Relaxed structures from a DFT study of these cases:
- C on Si's site with added H near the interface of SiO2 on 4H-SiC(11-20)
- C on Si's site near the interface of SiO2 on 4H-SiC(11-20)

They can include metastable forms and reference structures, such as a clean host or a free molecule. Learned potentials proposed many of the starting structures, and made any amorphous part.

A periodic cell (C81H5O57Si105, charge +1), relaxed in r2SCAN:
248
Lattice="10.6618 0 0 0 10.0772 0 0.455 0.5969 26.1351" pbc="T T T"
C 8.124 2.139 0.515
Si 2.824 0.184 0.61
C 2.847 2.105 0.586
Si 6.361 7.652 0.644
C 6.437 9.548 0.604
Si 8.14 0.238 0.698
Si 4.595 5.216 0.713
C 4.571 7.104 0.653
C 10.072 7.249 0.727
C 1.105 9.541 0.745
Si 1.044 2.661 0.76
Si 6.353 2.751 0.764
C 0.959 4.558 0.772
C 6.361 4.622 0.814
Si 9.946 5.381 0.763
Si 1.195 7.698 0.874
Si 5.466 0.182 2.149
Si 9.044 2.755 2.118
Si 0.147 0.2 2.21
Si 3.72 2.697 2.181
C 3.713 4.581 2.244
C 7.291 7.138 2.206
Si 3.739 7.742 2.237
Si 9.069 7.8 2.212
C 3.694 9.646 2.19
C 9.035 9.686 2.218
C 0.144 2.085 2.258
C 5.483 2.069 2.261
C 9.055 4.647 2.253
Si 1.941 5.192 2.276
Si 7.278 5.255 2.295
C 2.005 7.062 2.362
Si 2.824 0.198 3.74
Si 8.146 0.223 3.74
C 2.823 2.091 3.746
C 8.153 2.115 3.708
Si 6.396 7.769 3.735
C 6.373 9.652 3.72
Si 1.04 2.706 3.786
Si 6.373 2.705 3.783
C 1.058 4.589 3.817
C 6.37 4.597 3.822
Si 4.6 5.231 3.784
Si 9.952 5.239 3.775
C 4.633 7.13 3.77
C 9.941 7.14 3.768
Si 1.061 7.748 3.809
C 1.05 9.637 3.756
Si 0.152 0.193 5.295
Si 5.486 0.195 5.287
C 0.145 2.082 5.315
C 5.496 2.111 5.345
Si 3.706 2.71 5.305
Si 9.038 2.708 5.269
C 9.051 4.601 5.297
Si 1.948 5.232 5.343
Si 7.305 5.261 5.287
C 1.947 7.126 5.341
C 7.279 7.137 5.271
Si 3.719 7.756 5.296
Si 9.051 7.771 5.288
C 3.709 9.645 5.292
C 9.032 9.652 5.285
C 3.746 4.603 5.353
Si 2.807 0.188 6.834
Si 8.139 0.175 6.825
C 2.797 2.082 6.837
C 8.14 2.069 6.815
Si 9.934 5.256 6.797
C 4.594 7.133 6.843
C 9.948 7.132 6.823
Si 6.367 7.722 6.8
C 1.028 9.643 6.847
C 6.371 9.608 6.833
Si 1.014 2.7 6.859
Si 6.4 2.724 6.892
C 1.023 4.59 6.874
Si 4.634 5.259 6.901
Si 1.056 7.756 6.858
C 6.528 4.699 6.992
C 7.505 5.388 7.943
C 8.823 4.695 8.304
C 7.327 6.885 8.252
C 5.465 2.068 8.401
C 10.744 2.104 8.398
Si 3.678 2.687 8.382
Si 8.951 2.721 8.362
C 3.698 4.577 8.4
Si 1.909 5.219 8.406
C 1.921 7.114 8.398
Si 3.697 7.735 8.381
Si 9.062 7.716 8.367
C 3.686 9.621 8.377
C 9.002 9.602 8.367
Si 5.466 10.234 8.37
Si 10.777 10.263 8.385
H 6.745 4.811 9.263
C 2.764 2.059 9.903
C 8.093 2.061 9.916
C 0.966 4.582 9.918
Si 9.84 5.245 9.904
C 4.587 7.065 9.895
C 9.913 7.119 9.92
Si 6.372 7.627 9.895
Si 1.028 7.735 9.935
C 6.354 9.546 9.887
C 0.998 9.628 9.926
Si 2.779 10.241 9.918
Si 8.116 10.226 9.911
Si 6.3 2.627 9.995
Si 0.982 2.693 9.95
Si 4.517 5.174 9.983
C 6.221 4.473 10.152
C 8.998 4.564 11.444
C 7.269 7.063 11.439
Si 3.689 7.689 11.438
C 5.406 1.999 11.51
C 10.751 2.071 11.511
Si 3.632 2.65 11.457
Si 8.98 2.674 11.465
C 3.626 4.536 11.495
Si 1.869 5.196 11.491
Si 7.22 5.168 11.546
C 1.91 7.09 11.459
Si 9.034 7.727 11.468
C 3.655 9.575 11.453
C 8.988 9.611 11.453
Si 5.424 10.19 11.463
Si 10.766 10.249 11.48
C 2.705 2.01 12.932
C 4.626 7.008 12.907
C 8.058 2.028 12.996
Si 4.554 5.131 13.037
Si 9.917 5.215 12.98
C 9.93 7.097 13.004
Si 1.052 7.727 13.022
Si 6.361 7.708 12.964
C 0.975 9.602 13.013
C 6.288 9.593 12.994
Si 2.743 10.209 13
Si 8.062 10.207 12.993
Si 0.988 2.707 13.076
Si 6.298 2.65 13.065
C 6.337 4.535 13.08
C 1.039 4.604 13.062
Si 3.834 7.655 14.412
Si 3.537 2.568 14.465
Si 8.946 2.71 14.454
C 9.004 4.59 14.486
Si 7.252 5.271 14.543
C 7.238 7.131 14.509
C 2.049 7.185 14.54
Si 8.995 7.681 14.538
C 3.698 9.496 14.486
C 8.964 9.537 14.472
Si 10.673 10.198 14.524
C 5.326 2.011 14.588
C 10.69 2.016 14.596
C 3.689 4.473 14.617
Si 1.961 5.306 14.619
Si 5.424 10.193 14.595
H 8.471 9.915 15.376
H 2.836 2.049 15.653
O 4.737 7.237 15.743
O 0.929 5.032 15.842
O 6.179 9.439 15.844
O 3.038 9.455 15.812
O 5.447 2.674 15.893
O 6.406 4.994 15.911
Si 9.986 5.292 15.93
O 9.678 6.903 15.857
O 0.538 9.444 15.871
O 8.418 2.315 15.97
O 0.305 2.413 16.001
Si 4.958 4.264 16.024
Si 6.274 7.793 15.991
Si 1.76 8.384 15.977
Si 9.649 2.781 16.957
O 9.559 4.402 17.226
O 6.932 7.463 17.437
O 1.638 7.579 17.358
O 4.316 4.597 17.451
O 9.66 2.042 18.354
Si 7.161 8.114 18.924
Si 4.542 4.273 19.014
Si 1.725 7.784 18.96
O 8.607 8.861 18.965
O 5.853 9.051 19.134
O 3.307 8.026 19.204
O 4.008 2.8 19.311
O 0.629 8.919 19.349
O 6.114 4.329 19.36
O 3.701 10.42 19.633
Si 4.405 9.013 19.85
Si 9.301 2.098 19.929
O 3.739 5.314 19.923
O 1.393 6.474 19.859
Si 9.831 9.198 19.999
O 7.751 2.445 20.162
O 7.192 7.086 20.163
Si 3.298 1.733 20.262
O 1.707 1.99 20.256
O 9.672 0.645 20.481
Si 6.871 3.699 20.649
O 10.159 3.193 20.745
Si 2.456 5.702 20.82
Si 0.985 2.973 21.315
O 7.746 4.861 21.334
O 1.732 4.399 21.423
O 9.725 8.378 21.38
O 4.605 8.63 21.406
Si 7.18 6.344 21.601
O 5.796 3.256 21.749
O 3.713 1.775 21.822
O 3.018 6.609 22.046
O 5.662 6.342 22.178
Si 4.418 7.359 22.386
Si 5.005 2.211 22.667
O 1.017 2.293 22.798
O 8.113 6.997 22.752
Si 8.998 8.348 22.813
O 5.917 0.93 22.976
O 8.011 9.583 23.13
Si 7.21 0.673 23.907
O 8.095 2.038 23.922
O 4.436 7.904 23.907
O 4.56 2.905 24.048
O 10.15 8.287 23.959
O 10.062 3.793 24.051
Si 0.876 3.142 24.161
O 2.244 4.031 24.342
O 7.605 4.575 24.436
Si 8.661 3.318 24.731
Si 3.662 3.684 25.117
Si 3.984 8.372 25.368
Si 10.327 9 25.387
O 6.495 10.493 25.373
O 4.34 5.113 25.535
Si 7.79 5.817 25.491
O 7.465 7.44 25.456
O 0.995 9.975 25.517
O 3.895 10.011 25.477
O 9.175 10.135 25.519
O 0.777 2.471 25.64
H 6.03 2.9 25.746
O 9.399 5.679 25.668
O 2.497 7.763 25.699
H 1.943 5.55 26.037

A periodic cell (C81H5O57Si105, charge +3), relaxed in r2SCAN:
248
Lattice="10.6618 0 0 0 10.0772 0 0.455 0.5969 26.1351" pbc="T T T"
C 8.098 2.123 0.528
Si 2.81 0.177 0.607
C 2.824 2.093 0.586
C 6.409 9.527 0.599
Si 8.127 0.231 0.711
Si 4.569 5.199 0.723
C 4.546 7.088 0.664
C 10.044 7.228 0.748
Si 6.34 7.623 0.66
C 1.079 9.529 0.742
Si 1.019 2.643 0.754
Si 6.326 2.736 0.768
C 0.931 4.54 0.788
C 6.335 4.606 0.84
Si 9.916 5.355 0.784
Si 1.167 7.661 0.889
Si 9.016 2.733 2.132
Si 0.118 0.177 2.232
Si 5.449 0.166 2.16
Si 3.693 2.68 2.181
C 7.267 7.117 2.233
Si 3.721 7.723 2.245
Si 9.042 7.775 2.238
C 3.671 9.627 2.192
C 9.008 9.665 2.236
C 0.117 2.061 2.26
C 5.458 2.052 2.269
C 3.685 4.564 2.259
C 9.026 4.625 2.279
Si 1.91 5.17 2.289
Si 7.246 5.232 2.33
C 1.982 7.046 2.379
Si 2.803 0.177 3.748
C 2.794 2.069 3.749
C 8.127 2.092 3.725
C 6.35 9.623 3.729
Si 8.12 0.2 3.759
Si 1.014 2.685 3.79
Si 6.349 2.697 3.785
C 1.025 4.567 3.834
Si 4.573 5.211 3.799
Si 9.916 5.219 3.804
C 4.606 7.107 3.782
C 9.915 7.118 3.791
Si 1.036 7.724 3.829
Si 6.373 7.734 3.769
C 1.028 9.614 3.764
C 6.346 4.583 3.873
Si 0.131 0.172 5.308
Si 5.454 0.187 5.278
C 0.121 2.061 5.326
C 5.456 2.086 5.324
Si 3.676 2.697 5.297
Si 9.016 2.692 5.28
C 9.018 4.577 5.328
C 7.248 7.107 5.33
Si 3.699 7.726 5.311
Si 9.021 7.734 5.319
C 3.687 9.619 5.298
C 9.012 9.622 5.299
C 3.708 4.583 5.362
Si 1.906 5.214 5.361
Si 7.267 5.212 5.392
C 1.921 7.105 5.359
Si 2.791 0.17 6.835
Si 8.128 0.17 6.832
C 2.78 2.066 6.837
C 8.124 2.052 6.831
Si 6.346 7.79 6.823
C 6.34 9.657 6.819
Si 6.352 2.633 6.867
Si 1.005 2.697 6.857
C 0.97 4.581 6.895
Si 4.605 5.209 6.91
Si 9.84 5.212 6.863
C 4.598 7.102 6.852
C 9.9 7.107 6.867
Si 1.025 7.728 6.873
C 1.014 9.62 6.853
C 6.469 4.568 7.075
C 5.439 2.049 8.394
C 10.775 2.089 8.407
Si 8.988 2.637 8.381
Si 3.661 2.684 8.371
C 3.664 4.572 8.392
C 8.775 4.569 8.393
C 7.239 4.683 8.393
Si 1.889 5.216 8.402
H 7.246 6.269 8.38
C 1.919 7.105 8.403
C 7.25 7.359 8.38
Si 3.694 7.725 8.378
Si 9.047 7.791 8.387
C 3.678 9.612 8.38
C 9.027 9.659 8.383
Si 5.445 10.242 8.377
Si 10.794 10.267 8.391
C 6.472 4.565 9.723
C 8.117 2.05 9.935
C 2.772 2.061 9.902
Si 6.348 2.634 9.913
Si 0.998 2.702 9.948
C 0.979 4.583 9.924
Si 4.612 5.207 9.864
Si 9.847 5.212 9.916
C 4.606 7.098 9.898
C 9.91 7.105 9.911
Si 1.029 7.731 9.93
Si 6.354 7.786 9.934
C 1.008 9.626 9.932
C 6.336 9.656 9.934
Si 2.784 10.243 9.921
Si 8.126 10.243 9.93
Si 3.659 2.694 11.417
C 3.72 4.572 11.42
Si 7.287 5.209 11.392
C 7.279 7.103 11.425
Si 3.706 7.713 11.431
C 5.436 2.085 11.473
C 10.768 2.081 11.518
Si 9.001 2.691 11.468
C 9.037 4.575 11.462
Si 1.925 5.222 11.453
C 1.931 7.111 11.457
Si 9.053 7.734 11.461
C 3.679 9.607 11.46
C 9.008 9.619 11.46
Si 5.437 10.262 11.465
Si 10.783 10.259 11.481
C 2.741 2.041 12.909
C 4.651 7.045 12.905
C 8.076 2.043 13.009
Si 6.333 2.703 13.001
C 1.098 4.628 13.036
C 6.381 4.574 12.954
Si 4.603 5.168 12.983
Si 9.964 5.239 12.974
C 9.959 7.119 13.002
Si 1.08 7.75 13.016
Si 6.393 7.729 12.956
C 1.002 9.626 13.014
C 6.311 9.628 12.988
Si 2.767 10.238 12.992
Si 8.093 10.224 13.001
Si 1.015 2.736 13.062
Si 3.545 2.617 14.433
Si 3.879 7.668 14.423
Si 8.976 2.74 14.457
C 9.049 4.614 14.47
Si 7.307 5.299 14.461
C 2.089 7.225 14.538
C 7.269 7.156 14.499
Si 9.032 7.702 14.539
C 3.715 9.542 14.509
C 8.992 9.561 14.48
Si 10.708 10.221 14.526
C 5.362 2.023 14.609
C 10.727 2.041 14.595
C 3.737 4.501 14.577
Si 2 5.335 14.596
Si 5.496 10.194 14.598
H 8.511 9.938 15.391
H 2.877 2.086 15.638
O 4.774 7.247 15.748
O 6.446 4.957 15.805
O 0.97 5.057 15.814
O 3.075 9.49 15.805
O 5.495 2.675 15.851
Si 10.023 5.316 15.929
O 9.718 6.927 15.851
O 6.22 9.441 15.851
O 0.577 9.48 15.874
O 8.453 2.342 15.967
O 0.336 2.436 15.986
Si 4.981 4.302 15.995
Si 6.318 7.792 16.005
Si 1.786 8.412 15.995
Si 9.682 2.801 16.967
O 9.604 4.423 17.219
O 4.365 4.597 17.425
O 6.969 7.434 17.436
O 1.668 7.596 17.358
O 9.686 2.048 18.349
Si 7.178 8.088 18.937
Si 4.55 4.279 19.009
Si 1.729 7.787 18.974
O 8.614 8.845 18.968
O 5.861 9.011 19.118
O 3.303 8.05 19.218
O 3.957 2.828 19.288
O 0.625 8.912 19.348
O 6.121 4.305 19.353
O 3.77 10.442 19.622
O 1.398 6.463 19.847
Si 9.314 2.095 19.928
O 3.759 5.352 19.886
Si 4.423 9.013 19.858
Si 9.831 9.192 20.007
O 7.761 2.435 20.145
Si 3.295 1.733 20.249
O 7.206 7.059 20.17
O 1.698 1.944 20.251
O 9.675 0.641 20.476
Si 6.877 3.679 20.648
O 10.171 3.194 20.736
Si 2.471 5.693 20.801
Si 0.998 2.956 21.301
O 7.745 4.837 21.346
O 1.777 4.367 21.387
O 9.719 8.378 21.391
O 4.621 8.625 21.413
Si 7.181 6.321 21.612
O 5.8 3.229 21.743
O 3.697 1.786 21.813
O 3.021 6.598 22.034
O 5.663 6.329 22.188
Si 4.419 7.348 22.383
Si 4.988 2.205 22.663
O 1.009 2.294 22.794
O 8.114 6.975 22.765
Si 8.986 8.331 22.818
O 5.881 0.913 22.993
O 7.991 9.558 23.154
Si 7.181 0.654 23.903
O 8.071 2.014 23.94
O 4.417 7.885 23.913
O 4.543 2.905 24.045
O 10.136 8.268 23.973
O 10.035 3.78 24.056
Si 0.854 3.136 24.155
O 2.215 4.031 24.354
O 7.574 4.555 24.455
Si 8.637 3.303 24.73
Si 3.639 3.679 25.109
Si 3.962 8.353 25.367
Si 10.293 8.964 25.403
O 6.481 10.482 25.39
O 4.316 5.103 25.547
Si 7.765 5.796 25.507
O 7.45 7.42 25.477
O 3.871 9.993 25.482
O 9.17 10.123 25.544
O 0.755 2.453 25.636
O 0.97 9.959 25.551
H 6.008 2.882 25.748
O 9.373 5.654 25.689
O 2.469 7.752 25.711
H 1.909 5.534 26.048

A periodic cell (C81H5O57Si105, net moment 1 μB), relaxed in r2SCAN:
248
Lattice="10.6618 0 0 0 10.0772 0 0.455 0.5969 26.1351" pbc="T T T"
C 8.1 2.122 0.528
Si 2.802 0.165 0.621
C 2.823 2.088 0.59
C 6.415 9.528 0.62
Si 8.116 0.22 0.715
Si 4.571 5.198 0.733
C 4.548 7.087 0.662
C 10.046 7.23 0.741
Si 6.339 7.632 0.668
Si 1.018 2.643 0.772
Si 6.328 2.733 0.783
C 0.932 4.54 0.787
C 6.336 4.604 0.84
Si 9.919 5.361 0.792
C 1.082 9.523 0.755
Si 1.171 7.678 0.888
Si 9.018 2.738 2.142
Si 0.122 0.18 2.224
Si 5.444 0.16 2.169
Si 3.695 2.679 2.193
C 7.265 7.117 2.228
Si 9.043 7.779 2.235
C 3.67 9.627 2.197
C 9.01 9.666 2.23
C 5.459 2.048 2.272
C 0.118 2.064 2.265
C 3.686 4.563 2.255
C 9.026 4.628 2.277
Si 1.912 5.172 2.297
Si 7.247 5.233 2.336
Si 3.715 7.722 2.252
C 1.979 7.042 2.372
Si 2.797 0.18 3.749
C 2.794 2.071 3.747
C 8.128 2.095 3.722
C 6.351 9.626 3.733
Si 8.122 0.203 3.759
Si 1.011 2.689 3.799
Si 6.348 2.691 3.801
C 1.023 4.57 3.829
Si 4.575 5.209 3.805
Si 9.913 5.22 3.813
C 4.607 7.109 3.778
C 9.912 7.122 3.784
Si 1.031 7.727 3.823
Si 6.374 7.74 3.77
C 1.024 9.617 3.764
C 6.346 4.581 3.859
Si 0.125 0.175 5.306
Si 5.465 0.17 5.302
C 0.12 2.064 5.323
C 5.468 2.081 5.343
Si 3.684 2.695 5.306
Si 9.01 2.695 5.293
C 9.016 4.581 5.327
C 1.914 7.107 5.349
C 7.253 7.109 5.308
Si 3.688 7.737 5.302
Si 9.019 7.742 5.314
C 3.683 9.627 5.293
C 9.007 9.63 5.297
C 3.705 4.584 5.352
Si 1.91 5.211 5.361
Si 7.256 5.219 5.387
Si 2.783 0.176 6.834
Si 8.12 0.163 6.842
C 2.775 2.066 6.831
C 8.121 2.057 6.837
C 4.566 7.125 6.835
C 9.905 7.109 6.846
C 6.354 9.589 6.845
Si 0.996 2.693 6.864
Si 6.364 2.713 6.889
C 0.978 4.58 6.883
Si 4.612 5.223 6.923
Si 9.854 5.219 6.869
Si 1.016 7.733 6.868
Si 6.363 7.685 6.851
C 1.006 9.623 6.85
C 6.468 4.631 7.029
C 5.447 2.057 8.389
C 10.752 2.083 8.402
Si 3.661 2.675 8.372
Si 8.969 2.717 8.381
C 3.633 4.546 8.387
C 8.835 4.639 8.387
Si 1.884 5.209 8.401
C 7.276 5.177 8.39
H 5.381 5.942 8.38
C 7.249 6.903 8.378
C 1.906 7.108 8.396
Si 3.675 7.749 8.373
Si 9.004 7.681 8.385
C 3.67 9.628 8.373
C 8.989 9.586 8.377
Si 5.455 10.238 8.374
Si 10.763 10.249 8.388
C 6.47 4.63 9.758
C 2.768 2.061 9.899
C 8.114 2.055 9.918
Si 0.993 2.696 9.944
Si 6.359 2.714 9.896
C 0.986 4.582 9.925
Si 4.616 5.219 9.851
Si 9.861 5.218 9.908
C 4.572 7.122 9.9
C 9.914 7.106 9.922
Si 1.02 7.735 9.928
Si 6.37 7.685 9.899
C 0.998 9.628 9.926
C 6.348 9.59 9.897
Si 8.115 10.238 9.911
Si 2.776 10.251 9.914
C 5.451 2.087 11.447
Si 3.668 2.69 11.416
C 3.714 4.571 11.421
Si 7.269 5.218 11.402
C 7.279 7.109 11.437
Si 3.692 7.726 11.431
C 3.673 9.616 11.449
Si 5.444 10.254 11.433
C 10.765 2.085 11.509
Si 8.996 2.692 11.456
C 9.031 4.579 11.451
Si 1.927 5.217 11.451
C 1.921 7.112 11.454
Si 9.045 7.743 11.456
C 9.001 9.627 11.452
Si 10.774 10.264 11.473
C 2.736 2.045 12.902
C 4.643 7.045 12.894
Si 6.378 7.747 12.942
C 8.079 2.053 12.988
Si 6.328 2.697 13.016
C 1.087 4.629 13.033
C 6.375 4.58 12.962
Si 4.595 5.167 12.977
Si 9.952 5.236 12.957
C 9.95 7.12 12.997
Si 1.068 7.75 13.008
C 0.996 9.627 13.007
C 6.299 9.639 12.975
Si 2.762 10.243 12.986
Si 8.078 10.234 12.983
Si 1.018 2.732 13.055
Si 3.565 2.602 14.427
Si 8.97 2.738 14.435
Si 3.854 7.686 14.396
C 5.353 2.047 14.55
C 9.035 4.617 14.463
Si 7.285 5.308 14.456
C 2.071 7.213 14.529
C 7.257 7.168 14.488
Si 9.016 7.709 14.521
C 3.717 9.529 14.477
C 8.984 9.565 14.464
Si 10.694 10.224 14.51
C 10.717 2.044 14.582
C 3.725 4.505 14.573
Si 1.991 5.332 14.587
Si 5.445 10.229 14.571
H 8.493 9.941 15.37
H 2.865 2.088 15.62
O 4.756 7.266 15.731
O 6.434 5 15.816
O 0.954 5.057 15.811
O 9.696 6.93 15.847
O 3.057 9.482 15.806
O 6.198 9.47 15.826
O 5.459 2.694 15.87
Si 10.009 5.319 15.905
O 0.557 9.472 15.863
O 8.442 2.348 15.957
O 0.33 2.434 15.993
Si 4.985 4.289 15.975
Si 6.293 7.822 15.965
Si 1.78 8.412 15.959
Si 9.673 2.811 16.939
O 9.594 4.433 17.21
O 1.654 7.609 17.346
O 4.37 4.626 17.418
O 6.94 7.484 17.421
O 9.666 2.074 18.341
Si 1.726 7.798 18.946
Si 7.164 8.116 18.912
Si 4.553 4.292 18.982
O 8.606 8.87 18.97
O 5.858 9.05 19.14
O 3.3 8.055 19.216
O 3.973 2.837 19.288
O 0.625 8.922 19.35
O 6.119 4.317 19.358
O 3.739 10.45 19.62
O 1.399 6.476 19.833
Si 9.312 2.117 19.915
O 3.759 5.349 19.885
Si 4.411 9.03 19.854
Si 9.83 9.211 20
O 7.196 7.076 20.143
Si 3.299 1.754 20.247
O 7.761 2.45 20.164
O 1.704 1.976 20.254
O 9.684 0.664 20.464
O 10.17 3.211 20.732
Si 6.872 3.697 20.652
Si 2.472 5.71 20.788
Si 0.994 2.978 21.306
O 7.74 4.864 21.335
O 1.765 4.394 21.386
O 9.721 8.404 21.389
O 4.599 8.65 21.413
Si 7.175 6.35 21.59
O 3.712 1.796 21.807
O 5.801 3.252 21.754
O 3.017 6.617 22.021
O 5.655 6.357 22.163
Si 4.41 7.37 22.385
Si 4.996 2.216 22.673
O 8.107 7.005 22.737
O 1.011 2.311 22.792
Si 8.985 8.357 22.819
O 5.896 0.929 22.99
O 7.989 9.585 23.133
Si 7.188 0.667 23.926
O 8.072 2.033 23.935
O 4.411 7.894 23.91
O 4.536 2.911 24.045
O 10.13 8.283 23.968
O 10.037 3.779 24.056
Si 0.857 3.142 24.169
O 2.224 4.031 24.347
O 7.584 4.567 24.453
Si 8.64 3.309 24.755
Si 3.639 3.676 25.13
Si 3.962 8.354 25.381
Si 10.3 8.984 25.407
O 6.472 10.474 25.386
O 4.32 5.102 25.545
Si 7.766 5.798 25.524
O 7.446 7.421 25.475
O 0.967 9.959 25.528
O 3.87 9.994 25.483
O 9.147 10.12 25.529
O 0.76 2.459 25.64
O 9.376 5.654 25.691
O 2.473 7.747 25.706
H 6.009 2.891 25.756
H 1.913 5.536 26.052

A periodic cell (C81H5O57Si105, net moment 1 μB), relaxed in r2SCAN:
248
Lattice="10.6618 0 0 0 10.0772 0 0.455 0.5969 26.1351" pbc="T T T"
C 8.092 2.134 0.527
Si 2.79 0.175 0.616
C 2.812 2.098 0.588
Si 6.326 7.644 0.648
C 6.4 9.543 0.604
Si 8.103 0.231 0.711
Si 4.56 5.209 0.729
C 4.535 7.098 0.651
C 10.035 7.242 0.739
Si 1.009 2.654 0.773
Si 6.319 2.748 0.779
C 0.921 4.55 0.787
C 6.326 4.617 0.838
Si 9.908 5.373 0.793
C 1.072 9.534 0.752
Si 1.158 7.689 0.883
Si 5.433 0.181 2.148
Si 9.01 2.75 2.143
Si 0.112 0.19 2.221
Si 3.685 2.691 2.188
C 3.674 4.57 2.25
C 7.253 7.132 2.2
Si 3.699 7.732 2.238
Si 9.027 7.791 2.23
C 3.659 9.639 2.191
C 9.001 9.678 2.224
C 0.109 2.075 2.266
C 5.45 2.067 2.267
C 9.017 4.641 2.28
Si 1.901 5.181 2.297
Si 7.238 5.251 2.334
C 1.964 7.052 2.367
Si 2.779 0.194 3.743
C 2.786 2.084 3.745
C 8.124 2.108 3.727
Si 6.348 7.768 3.734
C 6.346 9.656 3.701
Si 8.115 0.217 3.751
Si 1.004 2.697 3.8
Si 6.342 2.711 3.797
C 1.014 4.578 3.833
Si 4.566 5.216 3.797
Si 9.903 5.229 3.818
C 4.586 7.109 3.753
C 9.897 7.131 3.782
Si 1.014 7.735 3.817
C 1.01 9.625 3.759
C 6.342 4.599 3.864
Si 0.123 0.177 5.309
Si 5.44 0.2 5.265
C 0.121 2.067 5.33
C 5.461 2.113 5.336
Si 3.678 2.706 5.305
Si 9.009 2.7 5.3
C 9.013 4.586 5.339
C 1.893 7.112 5.34
C 7.267 7.111 5.256
Si 3.67 7.754 5.278
Si 9.019 7.75 5.319
C 3.655 9.649 5.286
C 9.001 9.636 5.299
C 3.701 4.594 5.354
Si 1.902 5.218 5.363
Si 7.251 5.228 5.406
Si 6.052 7.965 6.328
Si 2.78 0.179 6.837
Si 8.127 0.169 6.849
C 2.783 2.072 6.843
C 8.127 2.061 6.847
C 4.519 7.1 6.834
C 6.344 9.692 6.834
Si 1.001 2.687 6.874
Si 6.367 2.72 6.899
C 0.985 4.576 6.898
Si 4.62 5.219 6.905
Si 9.854 5.207 6.888
C 9.901 7.099 6.856
Si 1.018 7.728 6.872
C 1.004 9.617 6.855
C 6.464 4.653 7.065
H 6.857 7.053 7.648
C 5.457 2.053 8.406
C 10.763 2.061 8.414
Si 3.679 2.68 8.381
Si 8.982 2.691 8.399
C 3.686 4.568 8.396
C 8.851 4.596 8.422
Si 1.908 5.202 8.411
C 1.918 7.099 8.403
Si 9.046 7.65 8.42
Si 3.691 7.728 8.383
C 3.68 9.612 8.375
C 8.987 9.558 8.386
Si 5.458 10.237 8.388
Si 10.769 10.228 8.397
C 7.292 5.136 8.478
C 7.357 6.758 8.568
C 6.47 4.592 9.801
C 2.784 2.047 9.906
C 8.123 2.026 9.934
Si 6.368 2.685 9.92
C 1.012 4.56 9.937
Si 4.631 5.189 9.892
Si 9.887 5.19 9.93
C 4.597 7.078 9.896
Si 6.38 7.644 9.945
Si 1.045 7.716 9.945
C 1.011 9.609 9.936
C 6.359 9.553 9.901
Si 2.79 10.233 9.919
Si 8.123 10.209 9.923
Si 1.008 2.673 9.954
C 9.95 7.082 9.952
Si 3.682 2.661 11.43
C 3.732 4.544 11.439
Si 7.285 5.186 11.436
Si 3.718 7.695 11.433
Si 5.457 10.221 11.446
C 5.463 2.053 11.467
C 10.78 2.06 11.521
Si 9.009 2.664 11.47
C 9.049 4.552 11.471
Si 1.944 5.192 11.467
C 1.947 7.087 11.467
C 7.297 7.08 11.476
Si 9.064 7.716 11.478
C 3.686 9.586 11.454
C 9.014 9.6 11.464
Si 10.788 10.24 11.483
C 2.75 2.017 12.914
C 4.661 7.018 12.906
C 8.093 2.026 13.003
Si 6.341 2.666 13.035
C 6.39 4.549 12.99
C 1.103 4.603 13.047
Si 4.612 5.14 12.997
Si 9.969 5.21 12.977
C 9.969 7.093 13.017
Si 1.087 7.724 13.021
Si 6.396 7.719 12.972
C 1.01 9.601 13.017
C 6.313 9.611 12.99
Si 2.777 10.214 12.993
Si 8.092 10.207 12.997
Si 1.032 2.706 13.069
Si 3.578 2.575 14.44
Si 8.984 2.712 14.448
Si 3.868 7.66 14.406
C 9.051 4.591 14.482
Si 7.301 5.28 14.483
C 7.274 7.141 14.514
C 2.086 7.186 14.541
Si 9.033 7.683 14.542
C 3.731 9.502 14.487
C 8.998 9.539 14.478
Si 10.708 10.199 14.521
C 5.365 2.019 14.568
C 10.73 2.018 14.596
C 3.739 4.478 14.586
Si 2.006 5.306 14.602
Si 5.458 10.202 14.586
H 8.508 9.917 15.383
H 2.873 2.064 15.632
O 4.769 7.239 15.743
O 0.971 5.029 15.827
O 6.447 4.972 15.841
O 6.21 9.444 15.841
O 3.07 9.458 15.815
O 5.469 2.668 15.888
Si 10.026 5.292 15.923
O 9.714 6.903 15.866
O 0.571 9.448 15.873
O 8.452 2.323 15.968
O 0.34 2.406 16.009
Si 4.996 4.264 15.99
Si 6.305 7.797 15.984
Si 1.793 8.387 15.97
Si 9.682 2.784 16.953
O 9.609 4.405 17.227
O 4.369 4.611 17.424
O 6.946 7.459 17.44
O 1.658 7.587 17.356
O 9.66 2.047 18.355
Si 7.166 8.108 18.924
Si 4.551 4.291 18.99
Si 1.723 7.793 18.954
O 8.604 8.867 18.977
O 5.858 9.042 19.139
O 3.295 8.061 19.22
O 3.955 2.845 19.303
O 0.622 8.919 19.349
O 6.119 4.308 19.36
O 3.753 10.455 19.624
O 1.397 6.474 19.845
Si 9.307 2.106 19.928
O 3.764 5.36 19.885
Si 4.412 9.028 19.856
Si 9.829 9.204 20.007
O 7.757 2.443 20.18
O 7.195 7.074 20.158
Si 3.293 1.749 20.256
O 1.695 1.955 20.263
O 9.679 0.654 20.483
O 10.169 3.206 20.733
Si 6.868 3.693 20.66
Si 2.474 5.705 20.792
Si 0.991 2.97 21.309
O 7.737 4.86 21.343
O 1.774 4.38 21.377
O 9.723 8.389 21.39
O 4.601 8.644 21.413
Si 7.173 6.345 21.603
O 3.702 1.792 21.816
O 5.785 3.26 21.755
O 3.016 6.609 22.027
O 5.654 6.353 22.177
Si 4.408 7.367 22.388
Si 4.989 2.219 22.675
O 8.106 7.003 22.746
O 1.002 2.312 22.798
Si 8.983 8.356 22.819
O 5.899 0.937 22.976
O 7.991 9.59 23.122
Si 7.19 0.675 23.914
O 8.072 2.042 23.929
O 4.401 7.903 23.908
O 4.529 2.91 24.049
O 10.126 8.289 23.969
O 10.03 3.793 24.055
Si 0.848 3.15 24.17
O 2.216 4.037 24.345
O 7.576 4.575 24.451
Si 8.633 3.319 24.753
Si 3.63 3.682 25.129
Si 3.948 8.365 25.375
Si 10.29 8.995 25.406
O 6.464 10.484 25.367
O 4.312 5.109 25.541
Si 7.754 5.809 25.519
O 7.427 7.43 25.453
O 0.955 9.972 25.525
O 3.859 10.005 25.477
O 9.135 10.129 25.524
O 0.748 2.47 25.642
O 9.364 5.665 25.693
O 2.458 7.759 25.699
H 6.003 2.9 25.752
H 1.903 5.546 26.053
